{"formula": "amorphous HfO2 with 6.7 OH per nm²", "case": "Cl atom (bonded to Hf of the surface) of reacted SiMeCl3 (split into CH3Cl2Si (on O) and Cl (on Hf)), coverage 0.84 per nm²", "xc": "PBEsol ΔSCF on r2SCAN+rVV10 geometries", "remark": "not checked against measurements; one small patch, and a learned potential made the glass; other products may be lower", "core-level Cl 2p3/2 binding-energy shift (relative to Cl bonded to Si in gaseous SiMeCl3) [eV]": -4.11}